DFT results

| compound | system | functional | remark | stable charge across the gap of Si0.75Ge0.25 [e] |
|---|---|---|---|---|
| O vacancy with added 2 H near the interface of SiO2 on Si0.75Ge0.25(110) strained to Si | 0.3 Å into the amorphous SiO2 from interface 1 | r2SCAN meta-GGA | one site in one model; shallow levels aren't counted | 0.00 |